DFT results

| formula | space group | theory | bulk modulus B0 [GPa] |
|---|---|---|---|
| Ba3Cu2Si4 | C2/m | PET-OMat-S (machine-learned potential) | 50 |
| Y3Au2Al | P4/mmm | GGA-PBEsol | 85 |
| Mg3Y4Ru2 | P2/m | SevenNet-0 (machine-learned potential) | 53 |
| Zn2Hg3Se2Te3 | Cm | Stillinger-Weber (force field) | 52 |
| Nb7Mn6 | R-3m | PET-OMat-S (machine-learned potential) | 172 |
| Zn3Hg2Se2Te3 | Cm | PET-OMAD-S (machine-learned potential) | 49 |
| BaSrCaLaTe4 | P2/m | HSE | 40 |
| Fe6CoPd5 | Immm | GGA-PBEsol | 198 |
| HgPbO3 | R-3 | MACE-MPA-0 (machine-learned potential) | 93 |
| FePt3Cu2 | Cmmm | PET-OMat-S (machine-learned potential) | 181 |
| HfTiIrAl8 | I4/mmm | PET-OMat-S (machine-learned potential) | 117 |
| YGa3Cu4O8 | C2/m | SevenNet-l3i5 (machine-learned potential) | 139 |
| Ni5Au | Cmmm | SevenNet-0 (machine-learned potential) | 204 |
| ScAgGa | P-6m2 | GGA-PBEsol | 96 |
| MgCd3S4 | P-43m | r²SCAN | 60 |
| Zr2IrCo | Cmcm | GGA-PBEsol | 179 |